Simulation summary

According to PBE0-D3(BJ)/SMD//B3LYP-D4 with 12 explicit outer waters, the ligand-exchange equilibrium [Sc(H2O)7]³⁺ + H2PO4⁻ ⇄ [Sc(H2PO4)(H2O)5]²⁺ + 2 H2O in aqueous medium (ligand, in any protonation state: phosphate) (remark: the same calculation in ωB97M-V/SMD missed its lab check; the method's mean absolute error on like measurements is 2.2 log units) has a log stability constant (log₁₀ K) at 25 °C of 6.5. At the LC-ωPBE-D3(BJ)/SMD//B3LYP-D4 with no outer waters level, the aqueous equilibrium [Cu(H2O)4]⁺ + C2H3N4⁻ ⇌ [Cu(C2H4N4)(OH)] + 3 H2O (ligand, in any protonation state: 3-amino-1,2,4-triazole) (remark: the same calculation in ωB97M-V/SMD missed its lab check; the method's mean absolute error on like measurements is 8.8 log units) shows a log stability constant (log₁₀ K) at 25 °C of 19.9. At the LC-ωPBE-D3(BJ)/SMD//B3LYP-D4 with no outer waters level, the aqueous complexation reaction [Ru(NH3)3(H2O)3]3+ + NH3 = [Ru(NH3)4(H2O)2]3+ + H2O (remark: the same calculation in ωB97M-V/SMD missed its lab check; the method's mean absolute error on like measurements is 8.8 log units) shows a log stability constant (log₁₀ K) at 25 °C of 10.9. At the r²SCAN-D4/SMD//B3LYP-D4 with 12 explicit outer waters level, the aqueous equilibrium [In(H2O)6]³⁺ + C6H5O7³⁻ ⇌ [In(C6H5O7)(H2O)4] + 2 H2O (ligand, in any protonation state: citrate) (remark: the same calculation in ωB97M-V/SMD missed its lab check; the method's mean absolute error on like measurements is 1.9 log units) shows a log stability constant (log₁₀ K) at 25 °C of 15.3. At the LC-ωPBE-D3(BJ)/SMD//B3LYP-D4 with no outer waters level, the aqueous equilibrium [GaF5]²⁻ + F⁻ ⇌ [GaF6]³⁻ (remark: the same calculation in ωB97M-V/SMD missed its lab check; the method's mean absolute error on like measurements is 8.8 log units) shows a log stability constant (log₁₀ K) at 25 °C of 2.2. According to DLPNO-CCSD(T)/CBS//B3LYP-D4 plus ωB97M-V/SMD solvation with no outer waters, [ZrF3(H2O)5]⁺(aq) + F⁻(aq) ⇌ [ZrF4(H2O)4](aq) + H2O (remark: the same calculation in ωB97M-V/SMD missed its lab check; the method's mean absolute error on like measurements is 9.5 log units) has a log stability constant (log₁₀ K) at 25 °C of 23.7. At the ωB97M-V/SMD//B3LYP-D4 with 12 explicit outer waters level, [Sc(H2O)7]³⁺(aq) + C3H2O4²⁻(aq) ⇌ [Sc(C3H2O4)(H2O)4]⁺(aq) + 3 H2O (ligand, in any protonation state: malonate) (remark: this method missed its lab check; the method's mean absolute error on like measurements is 1.8 log units) shows a log stability constant (log₁₀ K) at 25 °C of 12.0 and a standard Gibbs energy of reaction (ΔrG°) at 25 °C of -68.2 kJ/mol. At the ωB97M-V/C-PCM//B3LYP-D4 with no outer waters level, the aqueous equilibrium [Sc(H2O)7]³⁺ + F⁻ ⇌ [ScF(H2O)5]²⁺ + 2 H2O (remark: the same calculation in ωB97M-V/SMD missed its lab check) shows a log stability constant (log₁₀ K) at 25 °C of 31.0. At the ωB97M-V/SMD//B3LYP-D4 with no outer waters level, the reaction [Co(H2O)6]²⁺ + C5H8NO2⁻ ⇌ [Co(C5H8NO2)(H2O)4]⁺ + 2 H2O in aqueous solution (ligand, in any protonation state: L-prolinate) (remark: this method missed its lab check; the method's mean absolute error on like measurements is 8.1 log units) shows a log stability constant (log₁₀ K) at 25 °C of 12.7 and a standard Gibbs energy of reaction (ΔrG°) at 25 °C of -72.6 kJ/mol. At the r²SCAN-D4/SMD//B3LYP-D4 with 12 explicit outer waters level, the aqueous equilibrium [Fe(H2O)6]²⁺ + C3H3N2⁻ ⇌ [Fe(C3H4N2)(OH)(H2O)4]⁺ + H2O (ligand, in any protonation state: pyrazole) (remark: the same calculation in ωB97M-V/SMD missed its lab check; the method's mean absolute error on like measurements is 1.9 log units) shows a log stability constant (log₁₀ K) at 25 °C of 10.2. According to r²SCAN-D4/SMD//B3LYP-D4 with 12 explicit outer waters, the aqueous equilibrium [Fe(H2O)6]³⁺ + C6H5N3 ⇌ [Fe(C6H5N3)(H2O)5]³⁺ + H2O (ligand, in any protonation state: benzotriazole) (remark: the same calculation in ωB97M-V/SMD missed its lab check; the method's mean absolute error on like measurements is 1.9 log units) has a log stability constant (log₁₀ K) at 25 °C of 0.0. According to PBE0-D3(BJ)/SMD//B3LYP-D4 with no outer waters, [In(H2O)6]³⁺(aq) + C5H7NO4²⁻(aq) ⇌ [In(C5H7NO4)(H2O)3]⁺(aq) + 3 H2O (ligand, in any protonation state: L-glutamate) (remark: the same calculation in ωB97M-V/SMD missed its lab check; the method's mean absolute error on like measurements is 8.8 log units) has a log stability constant (log₁₀ K) at 25 °C of 30.3.